DFT results

[DFT (PBEsol)] Ba₃SrCu₂O₆ (barium strontium copper oxide) in C2 (remark: doubtful: it relaxed to a cell whose proportions differ from the given one's by over 8%): energy relative to the composition-weighted average of Ba₂CuO₃ and Sr₂CuO₃ in their Immm forms = 13.30 meV atom⁻¹